K3LiPb2O6 (No. 12) | r²SCAN+rVV10 | K_0: 79 GPa
BaSrThO4 (Cmc21) | an optimally tuned hybrid (PBE-based, with a spin-orbit correction) | calculated difference between the minimum direct gap and the fundamental gap with the optimally tuned hybrid functional: 0.09 eV
LiIrSi (P4/nmm) | GGA-PBE | volume: 16.4 Å^3/atom
CrNi6As (No. 225) | GGA-PBE | volume: 11.4 Å^3/atom
Li6Mg4O7 (No. 166) | r²SCAN | formation energy per atom: -2.42 eV per atom
NaAg2PS4 (No. 23) | r²SCAN+rVV10 | formation energy per atom: -0.51 eV per atom
RbKSe (No. 216) | G0W0@r²SCAN | calculated difference between the direct and fundamental G0W0 band gaps without excitonic effects: 0.22 eV
ThGeO4 (I41/amd) | r²SCAN+rVV10 | density: 7.14 g/cm³ | cohesive energy: 6.71 eV per atom; vs measured: density 7.16 g/cm³ (zircon (β), X-ray density)